Task: estimate the DFT (r2SCAN) result for Ba3ZrTi2O9 [Pmm2, no. 25].
Answer: electron band mass 0.82 m0

Task: estimate the DFT (PBEsol) result for CoFe [R-3m, no. 166].
Answer: unit cell dimension a 2.481 Å, lattice constant c 12.10 Å, D_calc 8.866 g cm⁻³ and average nearest-neighbor distance 2.473 Å
Experimentally, CoFe (wairauite, Pm-3m) has a density of 8.23 g/cm³ (calculated from X-ray cell).